We ran r²SCAN with half a core hole on an O atom (neighbours Zn at 1.85 Å (which has 3 O), Ga at 1.90 Å (5 O), Ga at 1.95 Å (4 O); 3.53 Å from the defect) at an O vacancy (charge 0; the missing O was bonded to 1 In, 1 Ga and 1 Zn; nearest metals Ga at 1.5 Å, In at 1.9 Å, Zn at 3.0 Å, Zn at 3.4 Å and Zn at 3.7 Å) in amorphous InGaZnO4 with a low mass density of 5.24 g cm⁻³ (remark: such values missed their lab check; a learned potential made the glass) and found that its ΔE_onset (O K-edge XAS, relative to the same atom without the defect) is -0.22 eV and its shift in the center of gravity of the O K-edge absorption relative to the same atom without the defect is 0.15 eV. When an O atom (of a hydroxyl; neighbours In at 2.13 Å (which has 6 O), In at 2.16 Å (5 O), Ga at 2.28 Å (6 O); H at 0.985 Å; 0.99 Å from the defect) at interstitial H (charge +1; as a hydroxyl; nearest metals In at 2.6 Å, Ga at 2.8 Å, In at 2.8 Å, Ga at 3.0 Å and Ga at 3.0 Å) in amorphous In-Ga oxide (In:Ga = 1:1) is calculated with LAK with a full core hole on r²SCAN geometries (remark: such values missed their lab check; a learned potential made the glass), the ΔE_onset (O K-edge XAS, relative to the same atom without the defect) is 2.05 eV and the shift in the center of gravity of the O K-edge absorption relative to the same atom without the defect is 0.78 eV.